DFT results

AgPd3S4 [Pm-3n], (100) surface; r2SCAN meta-GGA (remark: perhaps lowered by a distortion); surface energy γ 0.96 J m⁻²
MnAl2O4 spinel (3 1 1) [Fd-3m, no. 227]; r2SCAN+U+rVV10 (remark: may be polar); surface energy γ 1.99 J m⁻²
orthorhombic CdBeSe2 (1 0 0) [Pna2_1, no. 33]; r2SCAN+rVV10; surface energy γ 0.51 J m⁻²
rhombohedral Rb3SnBr6 (32-54) [R-3, no. 148]; r2SCAN meta-GGA; surface energy γ 0.14 J m⁻²
monoclinic Ag2HgSnTeSe3 (1 1 0) [Cm, no. 8]; r2SCAN meta-GGA; surface energy γ 0.24 J m⁻²
orthorhombic Ti4Mo2Si5 (1 1 0) [Ibam, no. 72]; r2SCAN meta-GGA; surface energy γ 2.15 J m⁻²
rhombohedral Ca2Al7 (0001) [R-3m, no. 166]; DFT-LDA; surface energy γ 0.91 J m⁻²
tetragonal SrCu2O2 (1 0 3) [I4_1/amd, no. 141]; r2SCAN meta-GGA; surface energy γ 0.91 J m⁻²
orthorhombic BaAu2SnS4 (0 1 1) [C222_1, no. 20]; r2SCAN meta-GGA; surface energy γ 0.24 J m⁻²
γ-TaON (1 1 0); r2SCAN meta-GGA; surface energy γ 1.00 J m⁻²
Hf5Sb3 [P63/mcm], (10-11) surface; r2SCAN meta-GGA; surface energy γ 1.21 J m⁻²
ε-Cu3Sb [Pmmn], (010) surface; r2SCAN meta-GGA; surface energy γ 0.43 J m⁻²
Mn3CoSi [P213], (201) surface; r2SCAN meta-GGA; surface energy γ 2.04 J m⁻²
α-Cs3Sb2Cl9 [P-3m1], (10-10) surface; r2SCAN+rVV10; surface energy γ 0.18 J m⁻²
perovskite-type YRh3B (3 1 0) [Pm-3m, no. 221]; r2SCAN meta-GGA; surface energy γ 2.36 J m⁻²
tetragonal RbLaSe4 (0 0 1) [P4/nbm, no. 125]; r2SCAN+rVV10; surface energy γ 0.42 J m⁻²
BaAgScTe3 [Cmcm], (011) surface; r2SCAN meta-GGA; surface energy γ 0.36 J m⁻²
Ti3Ta2C4 [C2/m], (31-2) surface; r2SCAN meta-GGA; surface energy γ 2.01 J m⁻²
cubic Sc3MgC (2 1 1) [Pm-3m, no. 221]; r2SCAN meta-GGA; surface energy γ 1.62 J m⁻²
monoclinic Pb8Sn7IrTe16 (2 0 -1) [Cm, no. 8]; r2SCAN+rVV10; surface energy γ 0.34 J m⁻²
tetragonal AgCd2AlTe4 (1 1 0) [I-42m, no. 121]; r2SCAN+rVV10; surface energy γ 0.41 J m⁻²
Tb2Zn2Ga3 [Cmcm], (131) surface; r2SCAN meta-GGA; surface energy γ 1.25 J m⁻²
tetragonal spinel CuMn2O4 (1 1 0); r2SCAN meta-GGA; surface energy γ 0.56 J m⁻²
cubic Co2GaSn (2 1 0) [Fm-3m, no. 225]; r2SCAN meta-GGA; surface energy γ 1.31 J m⁻²